Computed values

r²SCAN+U+rVV10 predicts that Sn₂MoF₈ (tin molybdenum fluoride) (No. 2) has an electrons per atom (filled shells, Sn 5s) of 1.7, a band centre from the valence band top (filled shells, Sn 5s) of -3.15 eV, an electrons per atom (filled shells, Sn 5p) of 0.8, a band centre from the valence band top (filled shells, Sn 5p) of -3.75 eV, an electrons per atom (filled shells, Mo 4d) of 3.4 and a band centre from the valence band top (filled shells, Mo 4d) of -3.94 eV.
r²SCAN gives intermetallic Zr₆IrPt (No. 139) an elastic constant (C11) of 200 GPa, an elastic constant (C12) of 114 GPa, an elastic constant (C13) of 94.3 GPa, an elastic constant (C33) of 151 GPa, an elastic constant (C44) of 69.2 GPa and an elastic constant (C66) of 56.8 GPa.